Task: estimate the optB88-vdW result for a 2D sheet of HfSbSe4 (C2/m) (1 layer thick).
Answer: energy of formation -0.66 eV per atom

Task: estimate the PBEsol result for CaBi2O6 (calcium bismuth oxide) (P-31m).
Answer: energy of formation -1.43 eV per atom

Task: estimate the rev-vdW-DF2 result for HfTa3C2As2 (P3m1) (remark: doubtful: it includes the strain energy of another functional's geometry).
Answer: energy of formation -0.79 eV per atom

Q: What does r²SCAN give for intermetallic RhPt8Al2 (C2/m)?
A: The energy of formation is -0.49 eV per atom.

Q: What does PET-OMat-S+D3(BJ) (machine-learned potential) give for a 2D sheet of ordered W0.2Mo0.8Se2 (Cm) (1 layer thick)?
A: The energy of formation is -0.55 eV per atom.

Task: estimate the PBEsol result for BaUSi2O8 (Cmcm).
Answer: energy of formation -3.02 eV per atom

Task: estimate the PET-OMat-S (machine-learned potential) result for Hf5ZrRuS (hafnium zirconium ruthenium sulfide) (P1).
Answer: energy of formation -0.41 eV per atom

Q: What does r²SCAN give for LaZrNbN3 (lanthanum zirconium niobium nitride) (P2_1/m)?
A: The energy of formation is -1.62 eV per atom.

Task: estimate the r²SCAN result for K2TlBr3 (potassium thallium bromide) (Immm).
Answer: energy of formation -1.74 eV per atom

Task: estimate the HSE06 result for Zr3FeN (Cmcm) (remark: doubtful: it includes the strain energy of another functional's geometry).
Answer: energy of formation -0.64 eV per atom

Q: What does HSE06 give for Mn2AuC (manganese gold carbide) (R-3m)?
A: The energy of formation is 0.14 eV per atom.

Task: estimate the SOGGA11 result for Y3GaCu4O8 (yttrium gallium copper oxide) (C2/m) (remark: doubtful: it includes the strain energy of another functional's geometry).
Answer: energy of formation -1.69 eV per atom